| Compound | Theory | Result |
|---|---|---|
| second structural variant of the Σ19(331) boundary in rhodium with hydrogen in interstitial position 2 and oxygen replacing the host atom at the small-volume site (3-fold cell) | PET-MAD (a learned potential) | segregation energy per point defect -0.31 eV; grain boundary formation energy 1.15 J/m²; excess free volume 0.562 Å |
| a Σ3 twist (110) grain boundary in Cu with O for its roomy atom and S for its tight atom | r2SCAN | segregation energy per point defect -0.65 eV; excess free volume 1.43 Å |